Within MACE-MPA-0 (machine-learned potential), Ag substituting for Pd (5-fold site) in Sr2Pd3AlSi4 [C222] (1 in 9) is found to have a substitutional energy of 1.38 eV. Within PET-OMAD-S (machine-learned potential), substitutional Cl on the S site in SSe3SnTa [P3m1, no. 156] (1 in 4) (remark: doubtful: it includes the strain energy of another functional's geometry) is found to have a substitutional energy of -0.56 eV. Within DFT (r2SCAN), substitutional Ta on the Hf site (9-fold site) in Hf-Cu-Ga compound Hf3CuGa3 [C2/m, no. 12] (1 in 18) is found to have a substitutional energy of 0.89 eV. Within MACE-MPA-0 (machine-learned potential), substitutional Re on the Cu site (site 1 of 2) in kesterite Cu2GeS4Zn [I-4, no. 82] (1 in 10) is found to have a substitutional energy of 3.14 eV. Substitutional Ag on the Pd site (site 4 of 7) in Pt-Pd compound Pt5Pd7 [Cm, no. 8] (1 in 21) was studied in DFT (r2SCAN), where its substitutional energy equals 0.13 eV. Y substituting for La in BaLa2O4 [Fd-3m] (1 in 8) was studied in DFT (PBEsol), where its substitutional energy equals -0.46 eV. Within DFT (PBEsol), substitutional Sn on the Mn site in namansilite (MnNaO6Si2) (1 in 4) (remark: doubtful: the cell isn't fully relaxed) is found to have a substitutional energy of 0.23 eV. Sb substituting for Bi in La5Rh2Bi [Fmmm] (1 in 4) was studied in MS-B86bl (remark: doubtful: it includes the strain energy of another functional's geometry), where its substitutional energy equals -0.41 eV. Ni substituting for Al in Al2O3 [Pbcn] (1 in 16) was studied in DFT (PBEsol), where its substitutional energy equals 6.03 eV. Within optPBE-vdW, substitutional Bi on the S site (site 2 of 2) in Hf2S4Se2Ta [P-3m1, no. 164] (1 in 16) (remark: doubtful: it includes the strain energy of another functional's geometry) is found to have a substitutional energy of 3.41 eV. Substitutional Ga on the Ge site (4-fold site) in lanthanum silver copper germanide La2AgCu4Ge3 [P-4m2, no. 115] (1 in 12) was studied in DFT (r2SCAN), where its substitutional energy equals 0.09 eV. Within DFT (r2SCAN), W substituting for Ti in Zr2Ti3Ir [R-3m] (1 in 12) is found to have a substitutional energy of 0.29 eV. Substitutional C on the O site in titanium oxide Ti6O [P-31c, no. 163] (1 in 6) was studied in hybrid DFT (HSE06), where its substitutional energy equals 3.76 eV. Within DFT (PBEsol), substitutional S on the Se site (site 1 of 3) in a sheet of gallium selenide GaSe (1 in 18) is found to have a substitutional energy of -0.17 eV. Within hybrid DFT (HSE06), substitutional P on the C site in CGe2La2Ru2 [C2/m, no. 12] (1 in 4) is found to have a substitutional energy of -1.39 eV. Within SOGGA, substitutional I on the S site in K2Na2SSe [P4mm, no. 99] (1 in 4) (remark: doubtful) is found to have a substitutional energy of 1.03 eV. Within DFT (PBEsol), substitutional Ni on the Co site in lanthanum iridium cobalt silicide LaIrCoSi2 [I-4m2, no. 119] (1 in 5) is found to have a substitutional energy of 0.13 eV. Within DFT (r2SCAN), Ru substituting for Co in MnCoGe [P63/mmc] (1 in 12) (remark: doubtful) is found to have a substitutional energy of -0.01 eV. Within DFT (r2SCAN), substitutional N on the O site (site 1 of 3) in Ba2CuO7Si2 [P-421m, no. 113] (1 in 28) is found to have a substitutional energy of 5.12 eV. Within DFT (PBEsol), substitutional In on the Si site in scandium palladium silicide ScPd5Si [P4/mmm, no. 123] (1 in 4) is found to have a substitutional energy of 2.33 eV. Substitutional Mo on the Ti site in rhombohedral BaO3Ti (1 in 7) was studied in LAK (remark: doubtful: it includes the strain energy of another functional's geometry), where its substitutional energy equals 4.36 eV. Substitutional As on the Se site (site 4 of 4) in MoNbS2Se2 [Pm, no. 6] (1 in 8) was studied in HSE06+D3(BJ) (remark: doubtful: this method may have relaxed the cell to another structure than the given one), where its substitutional energy equals 1.73 eV. Within DFT (r2SCAN), substitutional Ni on the Pt site in Pt-Pd-Cu-Sn compound PtPdCuSn [I-4m2, no. 119] (1 in 8) is found to have a substitutional energy of 0.76 eV. Lu substituting for Sc in ScAgZn2 [Fm-3m] (1 in 8) was studied in MACE-MPA-0 (machine-learned potential), where its substitutional energy equals 0.08 eV.